Computed values

Q: What does mBEEF give for Ti2CuAl5 in P4/mmm (remark: doubtful: it includes the strain energy of another functional's geometry)?
A: The formation energy is -0.28 eV/atom.

Task: estimate the PBEsol result for Sr₂Mg₂Zn₃AgSi₄ in Cm.
Answer: mean distance from Ag to its 7 nearest neighbours 2.687 Å and mean distance from Zn to its 7 nearest neighbours 2.730 Å

Q: What does r²SCAN give for CaPdP₂O₆ in R3?
A: The static dielectric constant is 5.7.

Q: What does mBEEF give for TiPd4 in I4/m (remark: doubtful: it includes the strain energy of another functional's geometry)?
A: The formation energy is -0.53 eV/atom.

Task: estimate the PBEsol result for La2Rh2Ag in P2/m (remark: doubtful: it relaxed to a cell whose proportions differ from the given one's by over 8%).
Answer: formation energy -0.52 eV/atom

Task: estimate the HSE06 result for D022 VNi₃ (+1.5% equibiaxial strain in (001), other strain components zero).
Answer: computed band gap 0.00 eV

Task: estimate the HSE06 result for LaScAl₂ in P4/mmm.
Answer: volume 23.1 Å³/atom

Q: What does HSE03 give for VRuGa in I4mm?
A: The volume is 13.4 Å³/atom.

Q: What does HSE06 give for Ta3V2 in I4/mmm?
A: The computed band gap is 0.00 eV.

Q: What does PBEsol give for TiNbGaAl in Pmmm (+1% biaxial strain in the (100) plane)?
A: The volume is 15.8 Å³/atom.

Task: estimate the PBEsol result for SrCuN in P42/mmc.
Answer: lowest optical phonon at the zone centre (negative if imaginary) 97.76 cm⁻¹

Q: What does PBEsol give for ScAl4P5 in I-4 (remark: without LO-TO splitting)?
A: The highest zone-center phonon frequency is 418 cm-1.

Q: What does vdW-DF-cx give for Mg₂Sc₂Co in I4/mmm?
A: The density of states within about 0.4 eV of the Fermi level is 0.643 states/eV per atom, the spin polarisation near the Fermi level is -0.75 % and the largest spin moment on one atom is 0.778 μB.

Q: What does LDA give for HfTa2V3C6 in P4/mmm?
A: The computed band gap is 0.00 eV.

Q: What does optB88-vdW give for Ga₂SeI₄ in I4/mmm (remark: without LO-TO splitting)?
A: The highest zone-center phonon frequency is 142 cm-1.

Q: What does PBEsol+DMFT give for TaNbCrRu in P4mm?
A: The largest lasting moment of a d shell in the paramagnet is 0.114 μB, the largest instantaneous moment of a d shell is 1.812 μB and the mass enhancement of the quasiparticles is 1.131.